Task: estimate the DFT (r2SCAN) result for CaCu5P2 (Immm).
Answer: average interband contribution to Im(ε) in the 800–2500 nm range 18

Q: What does DFT (r2SCAN) give for tetragonal intermetallic TiNi₄Al₃ (P4/mmm, No. 123)?
A: The average interband contribution to Im(ε) in the 800–2500 nm range is 20.